CuAuO(SeO<sub>3</sub>) (P2<sub>1</sub>/c) by r²SCAN+rVV10 → volume 14 Å3/atom